DFT results

V3Mo3Sn2 (R32) / AM05 / E_f: -0.11 eV atom⁻¹
Au2CdSiTe4 (I-42m) / LAK (remark: doubtful: it includes the strain energy of another functional's geometry) / E_f: -0.18 eV atom⁻¹
Hf3SnSe6Te2 (P2/m) / HSE06+D3(BJ) / E_f: -1.12 eV atom⁻¹
MoPt (Amm2, #38) / r2SCAN / E_f: -0.27 eV atom⁻¹
NaCdP (P63/mmc) / GAM / E_f: -0.05 eV atom⁻¹
ZnGeO3 (R-3c) / PBEsol / E_f: -1.44 eV atom⁻¹
LuAg2In (Fm-3m) / PBEsol / E_f: -0.36 eV atom⁻¹
LiLu2TaO6 (P21/c) / vdW-DF (remark: doubtful: it includes the strain energy of another functional's geometry) / E_f: -3.30 eV atom⁻¹
ZrPtCuSn (F-43m, #216) / r2SCAN / E_f: -0.57 eV atom⁻¹
Sr2ZrTiO6 (C2/m, #12) / r²SCAN+D3(BJ)-ATM / E_f: -3.56 eV atom⁻¹
Co2RhNi3Zn6 (Immm, #71) / PBEsol / E_f: -0.20 eV atom⁻¹
HfRhPt (P63/mmc) / PBEsol / E_f: -0.92 eV atom⁻¹
CsKPdI2Cl2 (P2/m) / TM / E_f: -1.32 eV atom⁻¹
TiMnRhGe (F-43m, #216) / MACE-MPA-0 (machine-learned potential) / E_f: -0.54 eV atom⁻¹
Au3Li (Pm-3m, #221) / r2SCAN / E_f: -0.37 eV atom⁻¹
Nb4AuZnC2 (P-6m2, #187) / r2SCAN / E_f: -0.48 eV atom⁻¹
Sb4O7 (P-1) / r2SCAN / E_f: -1.41 eV atom⁻¹
LaNiAl3 (I-4m2, #119) / r2SCAN / E_f: -0.45 eV atom⁻¹
Ca2HfZrSb2P2 (P2/m, #10) / MS-PBEl / E_f: -0.92 eV atom⁻¹
LaSnN (P4/nmm, #129) / GAM / E_f: -0.37 eV atom⁻¹
Ti2Co3Al (R-3m, #166) / RPA@r²SCAN / E_f: -0.32 eV atom⁻¹
Ir2GeSb (Pmc21) / SOGGA11 / E_f: -0.35 eV atom⁻¹
TiZrSSe3 (P3m1, #156) / rVV10 / E_f: -1.11 eV atom⁻¹
Sr2RuRhGe2 (P-4m2, #115) / r²SCAN-L (remark: doubtful: it includes the strain energy of another functional's geometry) / E_f: -0.59 eV atom⁻¹